First-principles data

Formula	Symmetry	System	Theory	Remark	Substitution energy [eV]
ordered Cs0.5K0.5O	C2/c	strontium incorporated on the potassium sublattice, 1 in 8	r²SCAN+D3(BJ)	doubtful	-0.2
intermetallic TiRu2NiAl2	P4mm	tin incorporated on the aluminum sublattice (next to 5 Al, 4 Ni, 4 Ru and 1 Ti), 1 in 8	DFT-PBEsol	-	1.0
intermetallic IrRhNiAl3	P3m1	silicon incorporated on the aluminum sublattice (next to 3 Ir, 2 Ni and 3 Rh), 1 in 18	DFT-PBEsol	-	0.6
SrH12O6Cl2	P321	selenium incorporated on the chlorine sublattice, 1 in 4	PET-OMat-S (machine-learned potential)	-	3.1
silver cadmium tin sulfide (Ag2CdSnS4)	I-42m	arsenic incorporated on the sulfur sublattice, 1 in 16	DFT-PBEsol	-	1.4
Mg2LaTaN4	Pmn21	As substituting for N (site 1 of 3), 1 in 16	LAK	doubtful: it includes the strain energy of another functional's geometry	1.8
titanium iridium phosphide (TiIrP)	P31m	carbon incorporated on the phosphorus sublattice (9-fold site), 1 in 9	DFT-PBEsol	-	3.1
stannite Cu2HgSiTe4	-	carbon incorporated on the silicon sublattice, 1 in 4	r²SCAN+rVV10	-	3.4